Calculated properties

the Si(O)H2 + H⁻ channel of DEA to gaseous SiH3O (parent molecule: siloxy radical) was studied in r2SCAN-D4//ωB97X-D3(BJ) (remark: not checked against measurements), where its thermochemical threshold at 0 K equals 0.71 eV.
the gas-phase ion-pair formation e⁻ + PMe2(SMe) → PMe(SMe)⁺ + CH3⁻ + e⁻ was studied in B2GP-PLYP-D3(BJ)//ωB97X-D3(BJ) (remark: not checked against measurements), where its thermochemical threshold at 0 K equals 9.92 eV.
the gas-phase electron–WF(OH) collision process yielding the W(OH)⁺ fragment ion, a neutral F atom and 2 free electrons was studied in PBE0-D3(BJ)//ωB97X-D3(BJ) (remark: not checked against measurements; a ground state's spin is unsure), where its thermochemical threshold at 0 K equals 13.38 eV.
Within PBE0-D3(BJ)//ωB97X-D3(BJ), the gas-phase DEA reaction CHCl + e⁻ → CCl⁻ + H (remark: not checked against measurements; a ground state's spin is unsure) is found to have a thermochemical threshold at 0 K of 1.95 eV.
the gas-phase dissociative ionization e⁻ + GaMe2(GeH3) → GaMe(GeH3)⁺ + CH3 + 2 e⁻ was studied in CCSD(T)//ωB97X-D3(BJ) (remark: not checked against measurements), where its thermochemical threshold at 0 K equals 9.23 eV.
Within ωB97M-V//ωB97X-D3(BJ), the gas-phase ion-pair formation e⁻ + Hdmae → CH2NMe2⁺ + CH2OH⁻ + e⁻ (parent molecule: 2-dimethylaminoethanol) (remark: not checked against measurements) is found to have a thermochemical threshold at 0 K of 9.07 eV.
the CH2F + H⁺ + 2e⁻ channel in the electron ionization of gas-phase CH3F was studied in ωB97M-V//ωB97X-D3(BJ), where its thermochemical threshold at 0 K equals 17.72 eV.
Within r2SCAN-D4//ωB97X-D3(BJ), the reaction CH3CF=CH2(g) + e⁻ → CH3CFCH⁺(g) + H(g) + 2e⁻ (parent molecule: 2-fluoropropene) is found to have a thermochemical threshold at 0 K of 13.78 eV.
Within PBE0-D3(BJ)//ωB97X-D3(BJ), the dissociative (e,2e) ionization of gas-phase Re(OH) to OH⁺ and neutral Re (remark: not checked against measurements; includes a large, rough spin-orbit shift) is found to have a thermochemical threshold at 0 K of 16.55 eV.
the gas-phase dissociative ionization e⁻ + B(CH2tBu)Cl2 → B(CH2tBu)Cl + Cl⁺ + 2 e⁻ was studied in B2GP-PLYP-D3(BJ)//ωB97X-D3(BJ) (remark: not checked against measurements), where its thermochemical threshold at 0 K equals 17.96 eV.
Within B2GP-PLYP-D3(BJ)//ωB97X-D3(BJ), the gas-phase dissociative ionization e⁻ + Ti(iPr)Cl3 → TiCl3 + iPr⁺ + 2 e⁻ (remark: not checked against measurements) is found to have a thermochemical threshold at 0 K of 9.52 eV.
the gas-phase dissociative ionization e⁻ + AcOEt → CH3CHOC(O)CH3 + H⁺ + 2 e⁻ (parent molecule: ethyl acetate) was studied in ωB97M-V//ωB97X-D3(BJ), where its thermochemical threshold at 0 K equals 17.56 eV.
Within PBE0-D3(BJ)//ωB97X-D3(BJ), the gas-phase DEA channel Se(SiH3)Cl + e⁻ → SeCl + SiH3⁻ (remark: not checked against measurements) is found to have a thermochemical threshold at 0 K of 1.62 eV.
the gas-phase ion-pair formation e⁻ + TeO → Te⁺ + O⁻ + e⁻ was studied in B2GP-PLYP-D3(BJ)//ωB97X-D3(BJ) (remark: not checked against measurements), where its thermochemical threshold at 0 K equals 11.24 eV.
the gas-phase dissociative electron attachment e⁻ + HfCp2 → HfCp + Cp⁻ was studied in B2GP-PLYP-D3(BJ)//ωB97X-D3(BJ) (remark: not checked against measurements; a ground state's spin is unsure; spin-contaminated), where its thermochemical threshold at 0 K equals 2.94 eV.
Within ωB97M-V//ωB97X-D3(BJ), the gas-phase dissociative electron attachment e⁻ + Pt(MeCp)Me3 → PtMe3⁻ + MeCp (remark: not checked against measurements) is found to have a thermochemical threshold at 0 K of 1.26 eV.
the gas-phase DEA reaction WO2Br + e⁻ → WOBr⁻ + O was studied in PBE0-D3(BJ)//ωB97X-D3(BJ) (remark: not checked against measurements; a ground state's spin is unsure), where its thermochemical threshold at 0 K equals 5.25 eV.
the gas-phase ion-pair formation e⁻ + AsO2F → AsOF⁺ + O⁻ + e⁻ was studied in r2SCAN-D4//ωB97X-D3(BJ) (remark: not checked against measurements), where its thermochemical threshold at 0 K equals 12.53 eV.
the gas-phase ion-pair formation e⁻ + CH2=NH → H2CN⁺ (rearranged) + H⁻ + e⁻ (parent molecule: methanimine) was studied in CCSD(T)//ωB97X-D3(BJ) (remark: not checked against measurements), where its thermochemical threshold at 0 K equals 10.36 eV.
Within ωB97M-V//ωB97X-D3(BJ), the gas-phase dissociative ionization e⁻ + Cu(NH2)(acac) → Cu(NH2)⁺ + acac + 2 e⁻ (acac: acetylacetonato) (remark: not checked against measurements) is found to have a thermochemical threshold at 0 K of 11.07 eV.
Within PBE0-D3(BJ)//ωB97X-D3(BJ), the gas-phase dissociative ionization e⁻ + SeMeBr → SeBr + CH3⁺ + 2 e⁻ (remark: not checked against measurements) is found to have a thermochemical threshold at 0 K of 12.52 eV.
the gas-phase dissociative electron attachment e⁻ + SnMe3Cl → SnMe3 + Cl⁻ was studied in r2SCAN-D4//ωB97X-D3(BJ) (remark: not checked against measurements), where its thermochemical threshold at 0 K equals 0.65 eV.
Within B2GP-PLYP-D3(BJ)//ωB97X-D3(BJ), the gas-phase ion-pair formation e⁻ + GeMe3(OSiH3) → GeMe2(OSiH3)⁺ + CH3⁻ + e⁻ (remark: not checked against measurements) is found to have a thermochemical threshold at 0 K of 9.88 eV.
the gas-phase dissociative electron attachment e⁻ + nBuSH → CH2CH2SH⁻ (as loosely held pieces) + C2H5 (parent molecule: 1-butanethiol) was studied in ωB97M-V//ωB97X-D3(BJ) (remark: not checked against measurements), where its thermochemical threshold at 0 K equals 1.64 eV.